When Zn$_{2}$GeSiN$_{4}$ (space group P2$_{1}$, #4) (-2% uniaxial deformation along [100]) is calculated with HSE06@PBE, the computed E$_{g}$^dir is 3.936 eV. We ran LDA on SrCaHf2O6 (space group Imm2) and found that its enthalpy of formation is -3.81 eV/atom. We ran PBEsol on ordered Mg$_{0.5}$Cd$_{0.5}$Te (space group P$\bar{4}$m2, #115) (-1.2% uniaxial deformation along [001]) and found that its total energy per atom referenced to zero strain is 0.344 meV/atom and its axial stress under uniaxial loading (tensile positive) is -0.247 GPa. We ran PBE on the lanthanum bismuth aluminum oxide LaBi$_{2}$AlO$_{6}$ (space group R3, #146) and found that its computed band gap is 2.84 eV. We ran RPBE on GeSiCSn (space group Pmm2) (at 5 GPa) and found that its density of states N(E) averaged over approximately E$_{F}$ ± 0.2 eV is 0.287 states/eV per atom and its mean Fermi velocity ⟨v$_{F}$⟩ is 8.225 10⁵ m/s. When the titanium vanadium oxide TiVO$_{4}$ (space group Cmmm, #65) (using the WVO$_{4}$ cell parameters) is calculated with vdW-DF2, the magnetic moment is 0.17 μB/atom. We ran r²SCAN on Sb3GaP4 (space group Cm) (remark: doubtful: it includes the strain energy of another functional's geometry) and found that its enthalpy of formation is 0.08 eV/atom. We ran vdW-DF-C09 on the tantalum molybdenum nitride Ta$_{5}$MoN$_{6}$ (space group P$\bar{6}$m2, #187) (under biaxial strain of +2.4% in the (0001) plane) and found that its density of states N(E) averaged over approximately E$_{F}$ ± 0.4 eV is 0.164 states/eV per atom, its total energy per atom referenced to zero strain is 28.92 meV/atom and its avg. in-plane stress (+ = tension) is 17.54 GPa.